Computed values

Compound & Symmetry & System & Theory & Remark & Result \\
\hline
β-Si3N4 & P63/m & P on N's site, on the N site with 3 Si neighbours at a mean 1.74 Å, net spin 1 μB at charge +1 and 0 μB at charge 0, in a metastable form at charge +1 & HISS & one charge is never the lowest (negative U); one vibration describes it poorly; from an extrapolated curve; such barriers missed their lab check, and real ones can be far lower & classical hole trapping barrier from configuration-coordinate potential energy curves, defect charge 0 before capture 0.01 eV \\
dissociative electron ionisation of isolated W(N₂) (products: W, N₂⁺, 2 e⁻) & - & - & r2SCAN-D4//ωB97X-D3(BJ) & not checked against measurements; includes a large, rough spin-orbit shift; a ground state's spin is unsure & thermochemical reaction threshold ΔE(0 K) 16.10 eV \\
C₂H₄(ads) → CH₂CH(ads) + H(ads) on RhAl(110) with mixed Al/Rh termination & - & - & harmonic transition-state theory on rev-vdW-DF2 & this method missed its lab check on barriers & log10 k_fwd (s⁻¹) at 200 °C 6.2; log10 k_fwd (s⁻¹) at 300 °C 7.3; log10 k_fwd (s⁻¹) at 400 °C 8.0; log10(k_rev/s⁻¹) at 300 °C, per site at unit coverages 8.9; log10 of the reaction probability per gas-surface collision at 300 °C -0.2 \\
gas-phase reaction Ni(CO)3(NMe3) → Ni(CO)3 + NMe3 & - & - & a collision-limit estimate on ωB97M(2)//PBE0-D3(BJ) & not checked against measurements & upper limit of log10 k∞ (k∞ in s⁻¹) at 200 °C 5.5; upper limit of log10 k∞ (k∞ in s⁻¹) at 300 °C 7.8; upper limit of log10 k∞ (k∞ in s⁻¹) at 400 °C 9.5 \\
N-covered Al(110) at a coverage of 4.4 N atoms/nm², starting from the clean surface & - & reaction N(g) → N(surface), surface unit cell of 0.90 nm² & r2SCAN+rVV10 & this method missed its lab check; a rebuilt layer, which a real surface needn't reach & mean energy of reaction for building up this coverage from zero -6.54 eV \\
rock-salt AlN co-doped with 8.33 at.% Mg and 8.33 at.% Si (cation basis) & - & 0 GPa, Al₄₀Mg₄Si₄N₄₈ quasirandom supercell, single configuration & r2SCAN+rVV10 & this method missed its lab check & relative energy (wurtzite phase = 0) 292.3 meV per formula unit \\
non-crystalline In–Ga–Zn oxide with [In]:[Ga]:[Zn] = 1:4:1 & - & O atom (bonded to 3 Ga; 3.63 Å from the defect) at interstitial H (charge +1; as a hydroxyl; nearest metals Ga at 2.3 Å, Zn at 2.5 Å, Ga at 2.5 Å, Ga at 2.5 Å and Zn at 2.8 Å) & LAK on r2SCAN geometries & such values missed their lab check; a learned potential made the glass & ¹⁷O quadrupole coupling constant (C_Q) 4.15 MHz \\
pristine W(100) & - & one impact of a neutral 8 eV He atom, incident at 90° to the surface plane, undeflected path 1.45 Å from one W and 1.70 Å from a second, both in the topmost layer, target temperature 0 K, depth increasing inward from the highest host atom & r2SCAN molecular dynamics & one trajectory, not a mean & projectile depth in the 0.7 fs snapshot -3.17 angstrom; projectile depth in the 4 fs snapshot -2.52 angstrom; projectile depth in the 7.4 fs snapshot -1.87 angstrom; projectile depth in the 10.9 fs snapshot -1.23 angstrom; projectile depth in the 14.9 fs snapshot -0.59 angstrom; projectile depth in the 20.4 fs snapshot -0.03 angstrom \\
clean GaN(000-1)-2×2 with Ga adatoms & - & neutral Zn atom on Ga's site, 1.05 nm² cell & HSE06-D3(BJ)//r2SCAN+rVV10 & r2SCAN+rVV10 missed its lab check; may include the trapping of the dopant's carrier; the polar slab has an unscreened field & segregation energy from the sixth atomic layer to an adatom's place (negative if favourable) -2.46 eV; energy change on moving the atom from the sixth layer to the second layer -1.49 eV; energy of the atom in the fourth layer relative to the sixth layer -0.55 eV \\
AlN(10-10) with one OH adsorbed at each top-layer Al site and one H at each top-layer N site & - & surface O atom (bonded to H and Al, and to Hf of the adsorbate; donating an H bond to O; level with the adsorbate-free surface's top heavy atom; one of 2 alike) beside intact adsorbed HfCl4, at a coverage of 1.08/nm² & r2SCAN ΔSCF on r2SCAN+rVV10 geometries & its lab check passed, but had no case like this; the surface is metastable, as it has a lower form & O 1s core-level binding energy (CLBE, from the surface's pre-adsorption vacuum level, aligned to one measured peak) 537.05 eV \\
Ta at the symmetric [1-210] tilt grain boundary with (10-13) boundary plane in hcp Ru & - & areal solute density 1/0.67 nm⁻² & r²SCAN & not checked against measurements; the host has moments that may be an artifact & free-surface segregation energy, ΔE_seg^FS, relative to substitutional solute in bulk Ru, with the solute where cleavage leaves it (negative = segregation favored) -0.20 eV \\
bare Ru(0001) versus methylated amorphous SiO₂ (a model of SiOCH), with 2.8 Si-CH₃ and 1.4 OH per nm² & - & initial uptake of bis(ethylcyclopentadienyl)ruthenium after the inhibitor 1-hexyne (100 Pa; a full layer wherever it stays), P_prec = 10 Pa & transition-state theory on optB88-vdW//r2SCAN+rVV10 (no better than guessing on published processes) & r2SCAN+rVV10 missed its lab check on sticking probabilities; first steps on ideal surfaces, not a film's selectivity; one patch of a glass that a learned potential made; the slab may have a lower form; this approach missed its lab check on selectivity; uptake on Ru(0001) is rough; uptake on SiOCH may be too high & log10 of the uptake rate ratio of Ru(0001) to SiOCH at 250 °C -33.0; log10 of the uptake rate ratio of Ru(0001) to SiOCH at 350 °C -28.5 \\